Computed values

| crystal | symmetry | system | theory | remark | result |
|---|---|---|---|---|---|
| Ga5AlN5As | P3m1 | at 3 GPa | rev-vdW-DF2 | - | density of states within about 0.4 eV of the Fermi level 0.142 states/eV per atom |
| Ga2Ni2LaMg | P-3m1 | - | SevenNet-l3i5 (machine-learned potential) | without LO-TO splitting | highest zone-center phonon 291 cm-1 |
| GaLiZn2Se4 | Amm2 | - | MACE-MPA-0 (machine-learned potential) | - | lowest optical phonon at the zone centre (negative if imaginary) 46.98 cm⁻¹ |
| Cd4AsSe2I | Aem2 | - | B1WC | - | theoretical band gap 0.76 eV |
| W5Mo5Nb2 | P2/c | +1% biaxial strain in the (001) plane | PBEsol | - | volume 16.0 Å³/atom |
| Mo6SnGe | P4/mmm | - | r2SCAN+rVV10+SOC | - | volume 15.8 Å³/atom |
| BiY4Sb3 | Cmmm | - | HSE06 | - | density of states within about 0.2 eV of the Fermi level 0.090 states/eV per atom |
| Cd4SSe2Te | P-4m2 | - | PBEsol+D3(BJ) | - | theoretical band gap 0.35 eV |
| WBi2O6 | C2/m | -3% biaxial strain in the (100) plane, other dimensions held | r²SCAN | doubtful | hole mass (harmonic mean over directions) 2.143 m_e |
| Si2C3 | Imma | +0.8% biaxial strain in the (010) plane | rVV10 | - | volume 11.6 Å³/atom |
| Y3CuSe6 | P-1 | - | r2SCAN+SOC | - | volume 25.3 Å³/atom |
| KCN | R3m | at 5 GPa | HSE06 | - | theoretical smallest direct gap 7.301 eV; hole mass (harmonic mean over directions) 3.475 m_e |